crystal	symmetry	functional	remark	result	experimental value
ordered Hf1.5Zr0.5O2STe	P1, #1	MACE-MPA-0 (machine-learned potential)	-	Voigt–Reuss–Hill shear modulus 33.75 GPa; Young's modulus E in the Hill approximation 92.09 GPa; maximum phonon frequency at Γ (simulation cell) 465.4 cm⁻¹; energy relative to the composition-weighted average of Zr2O2STe and Hf2O2STe in their P21 forms -3.127 meV per atom; Poisson's ratio (Voigt–Reuss–Hill average) 0.364; longitudinal sound velocity vl (polycrystalline) 4.356 km s⁻¹	-
Si3GeSn2	Imm2, #44	DFT (PBEsol)	-	Voigt–Reuss–Hill shear modulus 41.97 GPa; Young's modulus E in the Hill approximation 104.2 GPa; Poisson's ratio (Voigt–Reuss–Hill average) 0.241; Vickers hardness (empirical model) 6.338 GPa; longitudinal sound velocity vl (polycrystalline) 5.298 km s⁻¹; polycrystalline shear wave velocity 3.094 km s⁻¹	-
MnFeCo	I4mm, #107	MACE-MPA-0 (machine-learned potential)	-	Voigt–Reuss–Hill shear modulus 66.36 GPa; Young's modulus E in the Hill approximation 161.1 GPa; single-crystal elastic constant C11 214.1 GPa; single-crystal elastic constant C12 -33.84 GPa; single-crystal elastic constant C13 93.12 GPa; single-crystal elastic constant C33 148.9 GPa	-
Hg3Zn3Se3Te2S	P31m, #157	PBE+D3(BJ)	-	Voigt–Reuss–Hill shear modulus 16.13 GPa; Young's modulus E in the Hill approximation 44.12 GPa; maximum phonon frequency at Γ (simulation cell) 295.9 cm⁻¹; Poisson's ratio (Voigt–Reuss–Hill average) 0.368; longitudinal sound velocity vl (polycrystalline) 3.408 km s⁻¹; polycrystalline shear wave velocity 1.558 km s⁻¹	-
ordered InP0.25As0.75	Amm2, #38	DFT-LDA	doubtful	Voigt–Reuss–Hill shear modulus 26.28 GPa; Young's modulus E in the Hill approximation 69.10 GPa; Poisson's ratio (Voigt–Reuss–Hill average) 0.315; Vickers hardness (empirical model) 3.969 GPa; longitudinal sound velocity vl (polycrystalline) 4.199 km s⁻¹; polycrystalline shear wave velocity 2.184 km s⁻¹	-
CaPbTi2O5S	Amm2, #38	SevenNet-0 (machine-learned potential)	doubtful: the cell is unstable against strain in DFT	Voigt–Reuss–Hill shear modulus 26.31 GPa; Young's modulus E in the Hill approximation 71.31 GPa; Poisson's ratio (Voigt–Reuss–Hill average) 0.355; longitudinal sound velocity vl (polycrystalline) 4.848 km s⁻¹; polycrystalline shear wave velocity 2.297 km s⁻¹; Debye temperature ΘD from the average sound velocity 310.9 K	-
Al2S3	R-3c, #167	MACE-MPA-0 (machine-learned potential)	-	Voigt–Reuss–Hill shear modulus 48.42 GPa; Young's modulus E in the Hill approximation 125.0 GPa; single-crystal elastic constant C11 173.1 GPa; single-crystal elastic constant C12 73.83 GPa; single-crystal elastic constant C13 57.27 GPa; single-crystal elastic constant C33 172.8 GPa	-
Co2Pd3PtNi2	Amm2, #38	PET-OMat-S (machine-learned potential)	-	Voigt–Reuss–Hill shear modulus 80.17 GPa; Young's modulus E in the Hill approximation 206.1 GPa; maximum phonon frequency at Γ (simulation cell) 243.2 cm⁻¹; energy relative to the composition-weighted average of CoPt2Ni and CoPd2Ni in their Cmmm forms -6.270 meV per atom; Poisson's ratio (Voigt–Reuss–Hill average) 0.286; longitudinal sound velocity vl (polycrystalline) 4.770 km s⁻¹	-
Be2Zn3O5	Imm2, #44	MACE-MPA-0+D3(BJ) (machine-learned potential)	-	Voigt–Reuss–Hill shear modulus 64.29 GPa; Young's modulus E in the Hill approximation 168.8 GPa; Poisson's ratio (Voigt–Reuss–Hill average) 0.313; longitudinal sound velocity vl (polycrystalline) 6.846 km s⁻¹; polycrystalline shear wave velocity 3.571 km s⁻¹; Debye temperature ΘD from the average sound velocity 558.0 K	-
Li2Zn2SbP	P-4m2	r2SCAN meta-GGA	-	Voigt–Reuss–Hill shear modulus 40.10 GPa; Young's modulus E in the Hill approximation 96.83 GPa; energy relative to the composition-weighted average of LiZnP and LiZnSb in their F-43m forms 42.74 meV per atom; Poisson's ratio (Voigt–Reuss–Hill average) 0.207; longitudinal sound velocity vl (polycrystalline) 4.913 km s⁻¹; polycrystalline shear wave velocity 2.986 km s⁻¹	-
PtPdCu2	C2/m, #12	EAM (force field)	-	Voigt–Reuss–Hill shear modulus 47.89 GPa; Young's modulus E in the Hill approximation 131.4 GPa; Poisson's ratio (Voigt–Reuss–Hill average) 0.371; longitudinal sound velocity vl (polycrystalline) 4.144 km s⁻¹; polycrystalline shear wave velocity 1.874 km s⁻¹; Debye temperature ΘD from the average sound velocity 267.2 K	-
In2AlPAs2	Cm, #8	PET-MAD-S 1.6+D3(BJ) (machine-learned potential)	-	Voigt–Reuss–Hill shear modulus 31.55 GPa; Young's modulus E in the Hill approximation 81.52 GPa; Poisson's ratio (Voigt–Reuss–Hill average) 0.292; Vickers hardness (empirical model) 4.763 GPa; longitudinal sound velocity vl (polycrystalline) 4.726 km s⁻¹; polycrystalline shear wave velocity 2.561 km s⁻¹	-
MgSiO3	C2/m, #12	rigid-ion Morse (force field)	-	Voigt–Reuss–Hill shear modulus 81.19 GPa; Young's modulus E in the Hill approximation 205.2 GPa; Poisson's ratio (Voigt–Reuss–Hill average) 0.264; longitudinal sound velocity vl (polycrystalline) 8.777 km s⁻¹; polycrystalline shear wave velocity 4.972 km s⁻¹; Debye temperature ΘD from the average sound velocity 760.2 K	MgSiO3 (Ca-poor pyroxene): shear modulus = 76 GPa; MgSiO3 (bridgmanite, Pnma): longitudinal speed of sound = 10.94 km/s; MgSiO3 (enstatite, Pbca): Debye temperature = 731 K (from elastic constants, from room-temperature mean sound velocity); MgSiO3 (orthorhombic): Poisson's ratio = 0.216 (single crystal, 298 K, Hill average from single-crystal elastic constants, Brillouin scattering); MgSiO3 (perovskite, Pnma): transverse speed of sound = 6.69 km/s (298 K); MgSiO3 (phase not stated): Young's modulus = 90 GPa (ceramic)
ordered Zn0.75Cd0.25Te0.75Se0.25	R3m, #160	Stillinger-Weber (force field)	-	Voigt–Reuss–Hill shear modulus 25.20 GPa; Young's modulus E in the Hill approximation 66.21 GPa; maximum phonon frequency at Γ (simulation cell) 295.1 cm⁻¹; energy relative to the composition-weighted average of Zn3CdTe4 and Zn3CdSe4 in their P-43m forms 10.92 meV per atom; Poisson's ratio (Voigt–Reuss–Hill average) 0.314; longitudinal sound velocity vl (polycrystalline) 4.047 km s⁻¹	-
ordered W0.6Mo0.4Si2	Fmmm, #69	MACE-MPA-0 (machine-learned potential)	-	Voigt–Reuss–Hill shear modulus 190.6 GPa; Young's modulus E in the Hill approximation 467.2 GPa	-
hexagonal WO3	P6/mmm, #191	PET-MAD-S 1.6 (machine-learned potential)	-	Voigt–Reuss–Hill shear modulus 111.9 GPa; Young's modulus E in the Hill approximation 275.4 GPa; single-crystal elastic constant C11 365.2 GPa; single-crystal elastic constant C12 90.03 GPa; single-crystal elastic constant C13 24.93 GPa; single-crystal elastic constant C33 527.0 GPa	-